RbLiCdO2 (P3m1)
functional: vdW-DF-cx
average electron effective mass: 0.27 m_e

monoclinic Ca3Tl3Se2SCl3 (Cm, no. 8)
functional: r2SCAN+rVV10
mean separation ⟨d⟩ between selenium and its 6 closest neighbors: 2.975 Å
mean separation ⟨d⟩ between sulfur and its 6 closest neighbors: 2.886 Å